First-principles data

| formula | case | functional | remark | result |
|---|---|---|---|---|
| SiO2 on Si(001) under 1.5% biaxial tension | O atom (bonded to 1 Si at 1.53 Å; 0.0 Å from the defect's centre; 5.5 Å into the amorphous SiO2 from the interface) at an O dangling bond (backed by one Si) (charge -1; 5.5 Å into the amorphous SiO2 from the interface) in a stack | HSE06 ΔSCF | atoms' shifts narrowly missed their lab check; one small model of the interface | ΔBE(O 1s) vs. the interior mean of defect-free amorphous SiO2 -5.43 eV |
| fluorinated hexagonal La2O3(0001), with 15.0 F per nm² | surface O atom (bonded to 4 La; 2.3 Å below the surface's top heavy atom) | PBEsol ΔSCF on r²SCAN+rVV10 geometries | its lab check passed, but had no case like this; one of several forms of this termination; the surface is metastable, as it has a lower form; the substrate's O line converged slowly; a little less sure, as it converged slowly | O 1s core-level shift with respect to the substrate line 0.21 eV |
| amorphous In-Zn oxide (In:Zn = 1:3) | O atom (neighbours In at 2.16 Å (which has 6 O), In at 2.16 Å (6 O), In at 2.18 Å (5 O), In at 2.32 Å (6 O)), defect-free, quenched sample 1 | r²SCAN ΔSCF | not checked against measurements; a learned potential made the glass | ΔE_B(O 1s) with respect to the pristine-film O average -0.23 eV |
| amorphous oxide with a metal composition of In:Ga:Zn = 1:3:2 | O atom (of those within 4 Å) whose 1s level changes most at an O vacancy holding one H (charge +1) | r²SCAN ΔSCF | not checked against measurements; a learned potential made the glass; without the cell's charged background, about 0.2 eV higher per unit of positive charge | avg. ΔBE(O 1s) (17 sites, vs. mean O BE of the defect-free film) 0.40 eV; O 1s binding energy minus its mean over O atoms in the defect-free film, lowest of 17 sites -0.53 eV; maximum ΔE_B(O 1s) over 17 sites, referenced to the mean for O in the defect-free film 1.13 eV; relative O 1s binding energy (O mean in the defect-free film set to zero), mean across the 5 sites with 2 Ga + 1 Zn coordination 0.14 eV; ΔE_B(O 1s) relative to the O average in the defect-free film (mean of the 3 sites coordinated to 3 Ga) 0.65 eV |